Computed values

Rh(cyclo[C(CHCH<sub>3</sub>)CHCHCHCH])(CO)<sub>2</sub>* on the Rh(111) surface
functional: r2SCAN+rVV10//rev-vdW-DF2
remark: the same calculation in rev-vdW-DF2 missed its lab check; a ligand is bound by another atom than usual; some starts fell apart, so it may be short-lived; the slab's lower magnetic state isn't used
formation energy referenced to solid Rh and gas-phase CH<sub>4</sub>, H<sub>2</sub>O and H<sub>2</sub>: 8.35 eV

Si(100)-(2×1), with one H on each dimer atom, Mo(C6H6)2 adsorbed, 1.18 nm² cell
functional: r2SCAN+rVV10
closest-contact distance r<sub>min</sub> from adsorbate H to surface H: 2.37 Å

HfI<sub>3</sub> (P6<sub>3</sub>/mcm)
functional: r2SCAN+rVV10//rev-vdW-DF2
remark: not checked against measurements; has imaginary modes
ΔG<sub>f</sub>(200 °C) from Hf(s) and I2(g, 1 bar), harmonic approximation: -1.003 eV atom⁻¹
ΔG<sub>f</sub>(300 °C) from Hf(s) and I2(g, 1 bar), harmonic approximation: -0.945 eV atom⁻¹
ΔG<sub>f</sub>(400 °C) from Hf(s) and I2(g, 1 bar), harmonic approximation: -0.888 eV atom⁻¹

methylated amorphous SiO2 (a model of SiOCH), with 2.8 Si-CH3 and 1.4 OH per nm², reaction [C4H11NSi]H* + RuO4 → [C4H11NSi]ORuO2(OH)* at a full inhibitor layer of bis(dimethylamino)dimethylsilane (bound by SiMe2(NMe2)2 + H* → SiC4H12N* + C2H7N; 0.7 per nm²), 1.45 nm² cell
functional: HSE06-D3(BJ)//r2SCAN+rVV10
remark: not checked against measurements; one patch of a glass that a learned potential made; the slab may have a lower form
reaction energy with the products still adsorbed, referenced to the separated reactants: -2.29 eV

a-InGaZnO<sub>4</sub> (low density, 5.24 g/cc), Ga atom (neighbours O at 1.92, 1.93, 2.03 and 2.15 Å; H at 1.59 Å; nearest metal Zn at 2.95 Å; 1.59 Å from the defect) at an O vacancy holding two H (charge 0; as two H on metals; the missing O was bonded to 2 Ga and 1 Zn; nearest metals Ga at 1.9 Å, Zn at 2.1 Å, Ga at 2.2 Å, In at 3.4 Å and Ga at 3.7 Å)
functional: LAK on r2SCAN geometries
remark: such values missed their lab check; a learned potential made the glass; the sign means little, as η is near 1
⁷¹Ga NMR quadrupolar coupling parameter C_Q: 14.7 MHz
EFG tensor asymmetry: 0.94

the gas-phase ion-pair formation e⁻ + AsH(OH) → AsH⁺ + OH⁻ + e⁻
functional: PBE0-D3(BJ)//ωB97X-D3(BJ)
remark: not checked against measurements
thermochemical threshold E<sub>th</sub>(0 K): 11.27 eV

amorphous Si3N4 with 4.3 NH2 and 4.3 NH per nm², etch step (*N)3SiF + HF(g) → (*N)2SiF2 + *NH (HF breaking the Si-N back bond), at the Si that starts bonded to F at 1.60, N at 1.73, N at 1.76 and N at 1.78 Å, whose 1.78 Å bond breaks, 1.16 nm² cell
functional: RPBE//r2SCAN+rVV10
remark: not checked against measurements; one patch of a glass that a learned potential made; one site of one small amorphous model; the surface is metastable, as it has a lower form
adsorption energy ΔE<sub>ads</sub> of the unreacted species (more negative = more strongly bound): -0.43 eV

clean Ru(0001), one impact of a neutral 25 eV Ar atom, incidence: normal, aim offset: 0.1 Å from the highest Ru, impact parameters: 0.10 Å (Ru, top) and 1.48 Å (Ru, 2.0 Å below top), slab: 0 K
functional: r2SCAN molecular dynamics
remark: not checked against measurements; one trajectory, not a mean
number of substrate bonds left broken: 0.00

6-cation-layer free-standing (10-10) slab of hexagonal wurtzite GaN (P63mc), double-sided adsorption, 2 NH<sub>3</sub> per side per (2×1) cell of 33 Å²
functional: r2SCAN+rVV10
remark: not checked against measurements; sensitive to the arrangement of H; the k-mesh can miss a band edge
electron affinity from the bulk CBM, averaged over both surfaces: 3.05 eV

gas-phase reaction BMe2(OMe) → BMe2 + OMe
functional: a collision-limit estimate on ωB97M-V//PBE0-D3(BJ)
remark: not checked against measurements
upper-limit estimate of log10(k<sub>∞</sub> / s⁻¹) at T = 200 °C: -43.6
upper-limit estimate of log10(k<sub>∞</sub> / s⁻¹) at T = 300 °C: -32.6
upper-limit estimate of log10(k<sub>∞</sub> / s⁻¹) at T = 400 °C: -24.9

amorphous mixed oxide of indium, gallium and zinc in the atomic proportions 2:1:2, In atom (with a share of the trapped electrons; neighbours O at 2.12, 2.13, 2.16 and 2.26 Å; nearest metal Zn at 3.07 Å; 1.88 Å from the defect) at an O vacancy (charge 0; the missing O was bonded to 3 In; nearest metals In at 1.8 Å, In at 1.9 Å, In at 2.5 Å, In at 3.2 Å and Zn at 3.5 Å)
functional: HSE06 ΔSCF on r2SCAN geometries
remark: not checked against measurements; a learned potential made the glass
E<sub>B</sub>(In 3d) − ⟨E<sub>B</sub>(In 3d, defect-free film)⟩: -0.05 eV

free-standing monolayer 1T-PtSe<sub>2</sub> with one Pt vacancy and one adsorbed Li atom, adsorbed state reached from the upper face, periodic substrate layer of 47 atoms
functional: HSE06+rVV10 on r2SCAN+rVV10 geometries
highest occupied eigenvalue aligned to the electrostatic vacuum potential on the atom's side: -5.04 eV
bottom empty electronic level, measured from the vacuum level on the side where the atom sits: -4.17 eV

a-InZnO (In:Zn = 1:2), O atom (bonded to 3 In and 1 Zn; 2.60 Å from the defect) at an O vacancy holding one H (charge -1; as H on metal; the missing O was bonded to 4 In; nearest metals In at 1.9 Å, In at 2.2 Å, In at 2.3 Å, In at 2.7 Å and Zn at 2.9 Å)
functional: LAK on r2SCAN geometries
remark: such values missed their lab check; a learned potential made the glass; it may ionize in a larger cell; metals trap two of the electrons, and in HSE06 such forms are almost never as stable as charge +1
C_Q(¹⁷O): 2.03 MHz

alpha-Al<sub>2</sub>O<sub>3</sub> (R-3c), oxygen–oxygen defect pair (O<sub>i</sub>–O<sub>i</sub>), charge 0, C2 symmetry, atom: one of the defect's two O, with 1 O and 2 Al as neighbours
functional: DFT-r2SCAN
remark: the structure may be metastable in r2SCAN
highest single-atom vibrational wavenumber with all other atoms frozen: 981 cm-1
middle principal Einstein frequency of the atom with the rest of the lattice held fixed: 690 cm-1
lowest vibrational wavenumber from the single-atom partial Hessian (all other atoms frozen): 336 cm-1

a-HfO<sub>2</sub> (6.7 OH/nm²), O atom (bonded to N) of intact adsorbed N2O, adsorption density 0.84 nm⁻²
functional: r2SCAN on r2SCAN+rVV10 geometries
remark: one small patch, and a learned potential made the glass
ground-state partial charge on O from Bader analysis: -0.34 e

gaseous WOCl3, name: trichlorooxotungsten
functional: CCSD(T)//ωB97X-D3(BJ)
remark: not checked against measurements
vertical IE: 8.35 eV
adiabatic ionization energy: 8.00 eV
electron affinity at the fixed neutral geometry: 1.94 eV
adiabatic electron affinity (AEA): 2.42 eV
vertical electron detachment energy of the anion: 2.83 eV

a-In-Zn-O (In:Zn = 1:3) containing an F_i defect, electron chemical potential at the CBM, ½F<sub>2</sub> as the reservoir
functional: DFT-r2SCAN
remark: a learned potential made the glass; not checked against measurements
SD of E<sub>form</sub> over sites (charge state -1): 0.20 eV

single interstitial Au atom in a-As<sub>2</sub>Se<sub>3</sub>, in charge state +1, mean value across supercells
functional: HSE06 on r2SCAN geometries
remark: the same calculation in r2SCAN missed its lab check; a learned potential made the glass; the guest binds to a flaw of the glass in some cells
migration barrier over 10 Å from the lowest-energy site: 0.93 eV

gaseous SnMeEt, name: ethyl(methyl)tin
functional: r2SCAN-D4//ωB97X-D3(BJ)
remark: not checked against measurements
vertical IE: 7.68 eV
adiabatic ionization energy: 7.36 eV
electron affinity at the fixed neutral geometry: 0.82 eV
adiabatic electron affinity (AEA): 0.93 eV
vertical electron detachment energy of the anion: 0.95 eV

the transition state of the gas-phase protolysis Rh(C2H4)2(acac) + HCl → Rh(C2H4)2Cl + Hacac, singlet path; Hacac: acetylacetone (enol), acac: acetylacetonate
functional: ωB97X-D3(BJ)
imaginary-mode wavenumber (magnitude): 590 cm-1
Hirshfeld group charge Q of the atoms originating from the first reactant: 0.20 e

the reaction Al(CH3CH(CH2)CH3)3* + Ni(tmeda)Cl2* → Al(CH3CH(CH2)CH3)3Cl* + Ni(tmeda)Cl* on Al/Ni-terminated NiAl(110), tmeda: tetramethylethylenediamine
functional: optB88-vdW//rev-vdW-DF2
remark: this method puts whole depositions too far uphill
Δ<sub>r</sub>E for separately adsorbed species: -0.98 eV

bare Mo(110), ordered monolayer of the carboxylic acid C3H6O2 (R-COOH → RCOO* + ½ H2, R = ethyl), 3.58 molecules per nm², 1 per cell
functional: r2SCAN+rVV10 on rev-vdW-DF2 geometries
remark: this kind of calculation missed its lab check; such changes were mostly too negative; a carboxylate has bent over, and binds through its carbon too
work function change upon coating: -1.03 eV

adlayer of CuCp on Cu(111), slab area 1.41 × 10⁻¹⁴ cm² per cell
functional: rev-vdW-DF2
WF at 2.8 per nm²: 4.46 eV
mean net charge per adsorbate from Bader analysis, coverage 2.8 per nm²: -0.11 e
WF at 3.5 per nm²: 4.57 eV
mean net charge per adsorbate from Bader analysis, coverage 3.5 per nm²: -0.09 e
WF at 5.0 per nm²: 4.76 eV
mean net charge per adsorbate from Bader analysis, coverage 5.0 per nm²: -0.07 e

diamond (C), aluminum substitutional
functional: DD-RSH-CAM
remark: this method missed its lab check on levels
ZPL (e⁻ capture at q = 0): 4.44 eV
relaxation energy for electron capture in charge state 0: 0.20 eV
mean phonon energy E<sub>ph</sub> for capture of an electron by the 0 charge state: 146 meV
lower bound on the Huang–Rhys factor S for electron capture in charge state 0: 1.4
classical CC-diagram barrier to nonradiative electron trapping by a defect of charge 0: 21.99 eV
PL peak position for radiative electron capture by the 0 charge state: 4.24 eV

wurtzite ZnO (P63mc), N on O's site, charge +2, spin 1/2, about Cs symmetry, nucleus: Zn with 2 O at 1.91 Å, 1 N at 1.93 Å and 2 Zn at 2.75 Å, 1.93 Å from the atom with the most spin
functional: DFT-HSE06
remark: this charge is never the stable one
C<sub>Q</sub>(⁶⁷Zn): 47.9 MHz
asymmetry parameter of the electric-field-gradient (EFG) tensor: 0.03
∫(ρ↑ − ρ↓) dV over the atom's Voronoi cell: 0.002 electrons
N<sub>s</sub>↑ − N<sub>s</sub>↓ in the atom's PAW sphere: -0.005 electrons
p-orbital spin population in the atom's PAW sphere: -0.004 electrons
integrated d spin density inside the atomic PAW sphere: 0.009 electrons

native copper oxide, modeled as Cu<sub>2</sub>O(100) with 5.6 bridging OH groups per nm², versus amorphous HfO<sub>2</sub> with 6.7 OH groups per nm², initial uptake of tetrakis(dimethylamido)hafnium after the inhibitor bis(dimethylamino)dimethylsilane (100 Pa; a full layer wherever it stays), 10 Pa precursor partial pressure
functional: transition-state theory on r2SCAN+rVV10 (no better than guessing on published processes)
remark: this method missed its lab check on sticking probabilities; first steps on ideal surfaces, not a film's selectivity; one patch of a glass that a learned potential made; the limits are for a further step that takes 1 s or no time; this approach missed its lab check on selectivity; uptake on HfO2 is rough; uptake on oxidised Cu may be too high
lower end of the estimated range of log10 of the oxidised Cu versus HfO<sub>2</sub> uptake-rate ratio at 150 °C: 6.7
lower end of the estimated range of log10 of the oxidised Cu versus HfO<sub>2</sub> uptake-rate ratio at 250 °C: 5.8
lower end of the estimated range of log10 of the oxidised Cu versus HfO<sub>2</sub> uptake-rate ratio at 350 °C: 5.2
log10(r<sub>ox</sub>-Cu/r_HfO<sub>2</sub>) upper bound (150 °C): 11.9
log10(r<sub>ox</sub>-Cu/r_HfO<sub>2</sub>) upper bound (250 °C): 10.1
log10(r<sub>ox</sub>-Cu/r_HfO<sub>2</sub>) upper bound (350 °C): 8.8

a-In-Ga-O (In:Ga = 2:1) containing an O_i defect, at a site where it rests at charge 0 as a peroxide ion, with O bonded to In at 2.12 Å, In at 2.19 Å, and O bonded to In at 2.22 Å, In at 2.25 Å, In at 2.35 Å, Fermi level at the conduction band minimum, against ½O2
functional: HISS
remark: a learned potential made the glass; not checked against measurements, and a related check on crystals missed; a single hole may be bound too weakly; one site in one model
formation energy of the defect in the -1 charge state: 0.42 eV